{"formula": "CoMo4Ta5", "sg": "P4/mmm", "case": "(110) facet, 4.5 Å slab", "xc": "HSE06 hybrid DFT", "remark": "doubtful: it includes the strain energy of another functional's geometry", "surface energy γ [J/m2]": 2.89}
{"formula": "CoIr2", "sg": "C2/m", "case": "(100) facet, 18.6 Å slab", "xc": "BLYP", "remark": "doubtful: it includes the strain energy of another functional's geometry", "surface energy γ [J/m2]": 2.20}
{"formula": "Rb", "sg": "I4/mmm", "case": "(001) facet, 5.3 Å slab", "xc": "HSE06 hybrid DFT", "remark": "doubtful: it includes the strain energy of another functional's geometry", "surface energy γ [J/m2]": 0.09}
{"formula": "Pb2Sn2S3Se", "sg": "P4mm", "case": "(110) surface, 11.7 Å film", "xc": "PET-OMat-S (machine-learned potential)", "surface energy γ [J/m2]": 0.07}